Simulation summary

Calculations on tetragonal Ti5W2 in I4/mmm with GGA-PBEsol yield an electronic DOS in a window of about ±0.2 eV centered on the Fermi energy of 1.732 states/eV per atom.